Calculated properties

PBE predicts that Mn2PtPdNi4 [Pmmm] has an E_form of -0.2 eV/atom.

PBEsol gives HfSi5Ge6 [P-4m2, no. 115] an E_form of 0.2 eV/atom.

PET-OMat-S (machine-learned potential) predicts that WPdSi [I4mm, no. 107] has an E_form of 0.0 eV/atom.

PBE predicts that Mg6S5Se [P3m1, no. 156] has an E_form of -1.4 eV/atom.

PBEsol predicts that Pb4C3Ge [Amm2, no. 38] has an E_form of 1.3 eV/atom.

PBE gives Ba2TiHfO6 [Fm-3m] an E_form of -3.2 eV/atom.

r²SCAN gives In5Sn [R32, no. 155] (remark: doubtful: it includes the strain energy of another functional's geometry) an E_form of 0.1 eV/atom.

PBEsol predicts that Hg2AsCl [R3m, no. 160] has an E_form of -0.1 eV/atom.

PBEsol gives TiNbCN [R3m, no. 160] (remark: doubtful: it includes the strain energy of another functional's geometry) an E_form of -1.2 eV/atom.

rev-vdW-DF2 predicts that Mo3O5Se4 [Amm2, no. 38] has an E_form of -1.1 eV/atom.

optB88-vdW gives CuIn3 [C2/m, no. 12] (remark: doubtful: it includes the strain energy of another functional's geometry) an E_form of 0.1 eV/atom.

PBE predicts that CdZn3S4 [P3m1] has an E_form of -0.7 eV/atom.

PBE+D3(BJ) gives AlB5Sb6 [P-6m2, no. 187] an E_form of 1.0 eV/atom.

PBE+U predicts that VHfF7 [P2_1, no. 4] has an E_form of -3.7 eV/atom.

PBE gives W3Pt [Pm-3m] (remark: doubtful: it includes the strain energy of another functional's geometry) an E_form of 0.0 eV/atom.

PBEsol gives AlBiFe2O6 [R3, no. 146] an E_form of -1.6 eV/atom.

PET-OMat-S (machine-learned potential) predicts that Cs2PdI6 [I4/mmm, no. 139] has an E_form of -0.9 eV/atom.

r²SCAN gives Ni4InGaZn2 [Pmmm, no. 47] (remark: doubtful: it includes the strain energy of another functional's geometry) an E_form of -0.2 eV/atom.

r²SCAN predicts that Cd2ZnSSe2 [I-4m2, no. 119] has an E_form of -0.8 eV/atom.

r²SCAN predicts that HfZrN2 [P-3m1] has an E_form of -2.0 eV/atom.

MACE-MPA-0+D3(BJ) (machine-learned potential) predicts that In3GaSe2S2 [R3m] has an E_form of -0.6 eV/atom.

MACE-MPA-0 (machine-learned potential) gives CdMgGe2O6 [R3, no. 146] an E_form of -1.9 eV/atom.

rSCAN predicts that In4TeSeS2 [P3m1, no. 156] (remark: doubtful: it includes the strain energy of another functional's geometry) has an E_form of -0.6 eV/atom.

LDA gives ordered Sn0.5Ge0.5Te [Fd-3m, no. 227] an E_form of -0.2 eV/atom.